First-principles data

## O on N's site in a stack of monoclinic HfO2(010) between TiN(001) electrodes with 7.5 more O per nm², in the electrode's outer plane at interface 1, at a site bonded to 5 Ti, 9.4×10¹³ per cm²
PBEsol results
remark: one site in one model
Bader charge of the O atom: -1.25 e

## O interstitial in a TiN(001)/monoclinic ZrO2(010)/TiN(001) stack containing 5.5 additional O per nm², 2.4 Å inside the electrode from interface 1, 9.2×10¹³ per cm²
HSE06 results
remark: one site in one model; the defect moves or rebonds away from this site
Bader charge of the O atom: -1.43 e